NbNiPt (Pmmn) / MS-PBEl (remark: doubtful: it includes the strain energy of another functional's geometry) / energy of formation -0.5 eV per atom
YInBi2 (P4/mmm) / r2SCAN+rVV10 (remark: doubtful: it includes the strain energy of another functional's geometry) / energy of formation -0.5 eV per atom
Ba₇PbSi₄O₁₆ (Pm) / MACE-MPA-0 (machine-learned potential) / energy of formation -3.0 eV per atom
NiNb2S4Se2 (C2/m), sheet, 1 layer / r2SCAN+D3(BJ) / energy of formation -0.9 eV per atom
BeZnS₂ (Pmc2₁) / LDA (remark: doubtful: it includes the strain energy of another functional's geometry) / energy of formation -1.0 eV per atom
NiMoB (P4/nbm) / r²SCAN / energy of formation -0.2 eV per atom
Co7Ag5Cu2 (P3m1) / PBEsol / energy of formation 0.3 eV per atom
ScIBr (P21/m) / r²SCAN (remark: doubtful: it includes the strain energy of another functional's geometry) / energy of formation -1.6 eV per atom
V8Ga4BC3 (R3m) / MS-B86bl (remark: doubtful: it includes the strain energy of another functional's geometry) / energy of formation -0.5 eV per atom
BaAg2F12 (P-4m2) / r2SCAN+D3(BJ) / energy of formation -1.5 eV per atom
CdSnSCl₂ (Cmcm), two-dimensional (2D) nanosheet, number of layers: 1 / r2SCAN+rVV10 / energy of formation -1.0 eV per atom
PtSbAs (P2₁3) / SevenNet-l3i5 (machine-learned potential) / energy of formation -0.5 eV per atom
HfZrTa4Al2C8 (P1) / LDA (remark: doubtful: it includes the strain energy of another functional's geometry) / energy of formation -0.5 eV per atom
Mg₄Rh₂Ag₃ (P-3m1) / PET-MAD-S 1.6 (machine-learned potential) / energy of formation -0.3 eV per atom
BiTeS (C2/m) / PBEsol+D3 (remark: doubtful: it includes the strain energy of another functional's geometry) / energy of formation -0.3 eV per atom
Ca₂RhIn₃ (P6₃/mmc) / PET-OMat-S (machine-learned potential) / energy of formation -0.5 eV per atom
Cd₂HgSeTe₂ (Cmc2₁) / r2SCAN+SOC (remark: doubtful: it includes the strain energy of another functional's geometry) / energy of formation -0.5 eV per atom
Sr₂Mg₂GaSn (P2₁/m) / r2SCAN-L (remark: doubtful: it includes the strain energy of another functional's geometry) / energy of formation -0.5 eV per atom
CuHg₂GaS₄ (I-4) / PBEsol / energy of formation -0.4 eV per atom
Mg₄ScRh₅ (P4/mmm) / PBEsol / energy of formation -0.5 eV per atom
Co₂GaSn₃ (Fmm2) / PBEsol / energy of formation -0.2 eV per atom
Sc₃NiAl₅ (P-62m) / HSE06 (remark: doubtful: it includes the strain energy of another functional's geometry) / energy of formation -0.6 eV per atom
Pt₂Cu₃ (P4/mmm) / PET-OMat-S (machine-learned potential) / energy of formation -0.1 eV per atom
Ag₈SbAsP (C2) / PET-MAD-S 1.6 (machine-learned potential) / energy of formation 0.1 eV per atom